DFT results

| compound | space group | system | method | remark | result |
|---|---|---|---|---|---|
| MnPt3O6 | Cmmm | - | r²SCAN | - | cohesive energy with SOC 4.52 eV per atom |
| MnTiO4 | P21/c | (10-1) surface, ending in 2 O over MnTi, from the bulk band edges | HSE | - | EA 6.2 eV |
| diamond cubic elemental silicon | Fd3̄m, cubic | substitutional gold next to substitutional germanium | HSE | another spin is within 0.1 eV | net spin magnetic moment m_s at defect charge +1 2 μB; net spin magnetic moment m_s at defect charge 0 3 μB; net spin magnetic moment m_s at defect charge -1 0 μB |
| Sr0.7Ba2.3V2O8 | R-3m | random alloy | HSE | - | theoretical electronic band gap E_g with SOC included 5.34 eV; theoretical min. direct gap 5.58 eV; theoretical bandgap bowing coefficient b 0.06 eV |
| Mg1 O16 Ti3 V5 | P1, triclinic | - | r²SCAN | - | average volume per atom 11 Å³ per atom |
| β-zinc diphosphide | - | interstitial hydrogen atom | HSE | - | transition level (+1/-1) above E_v 0.90 eV; transition level (+1/-1) below E_c 0.53 eV |
| O11 Sr1 Ta4 | P6₃22, hexagonal | - | r²SCAN | - | energy above hull (E_hull) 0.0 meV per atom; cohesive energy E_c 7.28 eV per atom; theoretical density 7.81 g/cm³; SOC-corrected formation energy -3.217 eV per atom |
| Bi3 In1 Se8 Sn2 | C2/m, monoclinic | promethium substitutional on tin, growth conditions most conducive to defect formation | r2SCAN+rVV10 with HSE06 band edges | - | formation energy ΔE_f with the Fermi level at the center of the bandgap 0.25 eV |